First-principles data

Task: estimate the TASK result for an As dangling bond (backed by two Ga and one In) with added H near the interface of Al2O3 on In0.5Ga0.5As(110) (0.6 Å into the In0.5Ga0.5As from interface 1, the upper (110) face of In0.5Ga0.5As against Al2O3) (remark: one site in one model; one charge is only metastable; a lower structure may be missing; the same calculation in HSE06 missed its lab check).
Answer: +1/0 CTL relative to the In₀.₅Ga₀.₅As VBM -0.29 eV